Formula, Symmetry, Case, Theory, Result, experiment
As2SSe2, C2/m, -, r2SCAN+D3(BJ), power reflection coefficient at 589 nm 44.81 %; index of refraction at 589 nm 4.429; k at 589 nm 1.620; k at 193 nm 2.043, As2SSe2 (amorphous): refractive index 2.7 (at 1550 nm)
HfTiP, P-62m, -, r2SCAN, power reflection coefficient at 589 nm 61.62 %; index of refraction at 589 nm 3.067; index of refraction at 193 nm 2.316; k at 193 nm 2.016, -
Mo2IrCo5, Amm2, -, r2SCAN, power reflection coefficient at 589 nm 67.80 %; index of refraction at 193 nm 0.958, -
FeAg3F7, Cmmm, +5.4% shear strain between [100] and [001], PBEsol, power reflection coefficient at 589 nm 1.841 %; index of refraction at 589 nm 1.196; k at 589 nm 0.227; index of refraction at 193 nm 1.611; k at 193 nm 0.482, -
Y4P3Bi, Pm-3m, -, r2SCAN, power reflection coefficient at 589 nm 36.31 %; index of refraction at 589 nm 3.285; k at 589 nm 1.506; index of refraction at 193 nm 1.681; k at 193 nm 2.052, -
AuZn5, P-62m, -, r2SCAN, power reflection coefficient at 589 nm 69.73 %; index of refraction at 589 nm 3.549; k at 589 nm 5.119; k at 193 nm 1.812, -
Mg2Y3, P4/mmm, at 1.5 gigapascals, PBEsol, power reflection coefficient at 589 nm 56.79 %; index of refraction at 589 nm 2.841; k at 589 nm 3.398; k at 193 nm 2.029, -
CsHgZn3As3, Pmm2, -, r2SCAN, power reflection coefficient at 589 nm 42.04 %; index of refraction at 589 nm 4.257; k at 589 nm 1.320; index of refraction at 193 nm 0.949; k at 193 nm 2.082, -
TaTi3C2Ge2, Pmm2, -, WC, power reflection coefficient at 589 nm 47.59 %; index of refraction at 589 nm 3.685; k at 589 nm 2.485; index of refraction at 193 nm 1.454; k at 193 nm 2.459, -
CdGeSe, P3m1, -, LDA, power reflection coefficient at 589 nm 70.42 %; index of refraction at 589 nm 2.845; k at 589 nm 4.867; index of refraction at 193 nm 0.961; k at 193 nm 1.895; lowest Γ-point phonon frequency excluding acoustic modes (imaginary reported as negative) 95.34 cm⁻¹, -
In3Ga3AsSb5, Pmm2, -, BEEF-vdW, power reflection coefficient at 589 nm 77.32 %; index of refraction at 589 nm 2.305; k at 589 nm 5.452; k at 193 nm 2.257, -
RhAl3, P6_3/mmc, -, r2SCAN, power reflection coefficient at 589 nm 44.03 %; index of refraction at 589 nm 3.812; k at 589 nm 2.022; k at 193 nm 2.844, -
Ir8Ni, I4/mmm, -, PBEsol, power reflection coefficient at 589 nm 76.76 %; index of refraction at 589 nm 2.824; index of refraction at 193 nm 0.940, -
VWTi2C4, R-3m, -, r2SCAN, power reflection coefficient at 589 nm 43.60 %; index of refraction at 589 nm 3.273; k at 589 nm 2.226; index of refraction at 193 nm 2.058; k at 193 nm 2.410, -
MoIr3Pt4, I4/mmm, in the unit cell of MoCo3Pt4, r2SCAN, power reflection coefficient at 589 nm 73.56 %; index of refraction at 589 nm 3.130; k at 589 nm 5.505; index of refraction at 193 nm 1.089; k at 193 nm 2.090, -
Mg3IrO6, R-3, +1% (0001) biaxial strain, r2SCAN, power reflection coefficient at 589 nm 31.70 %; index of refraction at 589 nm 1.616; k at 589 nm 1.619; index of refraction at 193 nm 2.044; k at 193 nm 1.149, -